the reaction SiCl3* → SiCl2* + Cl* on Ni/Si-terminated NiSi(010) (axes b < a < c); optB88-vdW//rev-vdW-DF2 (remark: the same calculation in rev-vdW-DF2 missed its lab check); activation barrier from the adsorbed reactant 0.17 eV
the reaction CHCHCHC* → CHCHCC* + H* on Al-terminated Al3Ti(110); RPBE//rev-vdW-DF2; activation barrier from the adsorbed reactant 1.16 eV
CH3N(CH)CH3(ads) → CH3N(C)CH3(ads) + H(ads) on the Rh(111) surface; rev-vdW-DF2 (remark: this method missed its lab check); activation barrier from the adsorbed reactant 0.45 eV
SiHOC(CH3)(CHC(CH3)(O))* → acac* + SiH* on Ru(10-11), acac: acetylacetonate; rev-vdW-DF2 (remark: this method missed its lab check); activation barrier from the adsorbed reactant 0.34 eV
Ta(CH3O)(NH)* → Ta(CH3O)N* + H* on the N-terminated ε-TaN(10-11) surface; r2SCAN+rVV10//rev-vdW-DF2 (remark: the same calculation in rev-vdW-DF2 missed its lab check); activation barrier from the adsorbed reactant 0.80 eV
cyclo[CH(SiH)CHCHCHCH](ads) → Cp(ads) + SiH(ads) on the Si-terminated (111) surface of C54-TiSi2; r2SCAN+rVV10//rev-vdW-DF2 (remark: the same calculation in rev-vdW-DF2 missed its lab check); activation barrier from the adsorbed reactant 0.64 eV
BHBr2(ads) → BHBr(ads) + Br(ads) on the Mo(111) surface; RPBE//rev-vdW-DF2 (remark: a reactant or product has no intact minimum; further bonds break past the saddle); activation barrier from the adsorbed reactant 0.08 eV; energy of the transition state relative to the gas-phase reactant -1.89 eV
the reaction CH3C(O)NCH* → CH3C(O)NC* + H* on Cu(111); optB88-vdW//rev-vdW-DF2 (remark: the same calculation in rev-vdW-DF2 missed its lab check); activation barrier from the adsorbed reactant 0.86 eV
dissociation of adsorbed CH3CHCH2 into adsorbed CH3CHCH and H on the Al/Sc-terminated Al3Sc(111) surface; optB88-vdW//rev-vdW-DF2 (remark: the same calculation in rev-vdW-DF2 missed its lab check); activation barrier from the adsorbed reactant 0.93 eV; energy of the transition state relative to the gas-phase reactant 0.06 eV
reaction Mo((CH3)3CN)* → Mo* + (CH3)3CN* on Si-terminated tetragonal MoSi2(112); optB88-vdW//rev-vdW-DF2 (remark: the same calculation in rev-vdW-DF2 missed its lab check; a much lower path may exist); activation barrier from the adsorbed reactant 1.62 eV
the reaction TiHNF* → TiHF* + N* on N/Ti-terminated TiN(100); RPBE//rev-vdW-DF2; activation barrier from the adsorbed reactant 3.07 eV
SiH3SiH(ads) → SiH3(ads) + SiH(ads) on CoSi2(111) with Si termination; rev-vdW-DF2 (remark: this method missed its lab check; an earlier saddle may be higher); activation barrier from the adsorbed reactant 0.43 eV
*AlH(CH3)Cl → *Al(CH3)Cl + *H on Al3Ta(110) (Al-terminated); r2SCAN+rVV10//rev-vdW-DF2 (remark: the same calculation in rev-vdW-DF2 missed its lab check; the top lies below the separated reactants or products); activation barrier from the adsorbed reactant 0.51 eV; energy of the transition state relative to the gas-phase reactant -1.70 eV
the reaction CH3C(CH)CH3* → CH3C(C)CH3* + H* on W(110); r2SCAN+rVV10//rev-vdW-DF2 (remark: the same calculation in rev-vdW-DF2 missed its lab check); activation barrier from the adsorbed reactant 0.36 eV
reaction Ti(CH3CH(CH2)CH3)Cl3* → Ti(CH3C(CH2)CH3)Cl3* + H* on Al-terminated γ-TiAl(110); r2SCAN+rVV10//rev-vdW-DF2 (remark: the same calculation in rev-vdW-DF2 missed its lab check; the slab's lower magnetic state isn't used; further bonds break past the saddle); activation barrier from the adsorbed reactant 0.74 eV
decomposition of HfHN* to HfN* and H* on the Hf/N-terminated (100) surface of HfN; optB88-vdW//rev-vdW-DF2 (remark: the same calculation in rev-vdW-DF2 missed its lab check; the program warned about an electronic state); activation barrier from the adsorbed reactant 0.79 eV
the reaction Co(CO)2* → Co(CO)* + CO* on Al/Co-terminated CoAl(110); rev-vdW-DF2 (remark: this method missed its lab check); activation barrier from the adsorbed reactant 0.57 eV
Co–F bond cleavage in adsorbed CoF on Co(0001), leaving Co* and F*; optB88-vdW//rev-vdW-DF2 (remark: the same calculation in rev-vdW-DF2 missed its lab check); activation barrier from the adsorbed reactant 0.64 eV
CH3CH2OH(a) → CH3CHOH(a) + H(a) on the Ir(111) surface with a preadsorbed fluorine density of 11.6 atoms/nm², in-plane cell area 1.03 nm²; r2SCAN+rVV10//rev-vdW-DF2 (remark: the same calculation in rev-vdW-DF2 missed its lab check on clean surfaces' barriers); activation barrier from the adsorbed reactant 0.71 eV; reverse activation barrier from the separately adsorbed products 0.84 eV; energy of the transition state less that on the clean surface, both relative to the gas -1.53 eV
*Si3H8 → *SiH3SiHSiH3 + *H on NbSi2(10-12) (Si-terminated); r2SCAN+rVV10//rev-vdW-DF2 (remark: the same calculation in rev-vdW-DF2 missed its lab check; it probably has a faster way to split); activation barrier from the adsorbed reactant 0.13 eV; energy of the transition state relative to the gas-phase reactant -1.47 eV
CCN* → CN* + C* on Al/Ir-terminated IrAl(110); r2SCAN+rVV10//rev-vdW-DF2 (remark: the same calculation in rev-vdW-DF2 missed its lab check; the surface itself rearranges); activation barrier from the adsorbed reactant 1.36 eV
*HCHO → *CH2 + *O on Mo5Si3(110) (Si-terminated); optB88-vdW//rev-vdW-DF2 (remark: the same calculation in rev-vdW-DF2 missed its lab check); activation barrier from the adsorbed reactant 1.03 eV; energy of the transition state relative to the gas-phase reactant -0.90 eV
the reaction SiH2Cl2* → SiH2Cl* + Cl* on Co/Si-terminated CoSi(100) precovered with 8.5 Cl per nm², 1.17 nm² cell; r2SCAN+rVV10//rev-vdW-DF2 (remark: the same calculation in rev-vdW-DF2 missed its lab check on clean surfaces' barriers; the surface itself rearranges; it may split as it lands; the layer rearranges into a higher form than its reference, and a lower one may exist; the slab's lower magnetic state isn't used); activation barrier from the adsorbed reactant 2.52 eV
*SiF3 → *SiF2 + *F on TaSi2(10-12) (Si-terminated); rev-vdW-DF2 (remark: this method missed its lab check; the top lies below the separated reactants or products); activation barrier from the adsorbed reactant 0.22 eV